Computed values

cadmium tin nitride [R-3m, #166] by r2SCAN+rVV10 => net magnetic moment 0.00 μB per atom
Ba₅Ge₅N₂ [Imm2, #44] by r2SCAN+rVV10 => net magnetic moment 0.00 μB per atom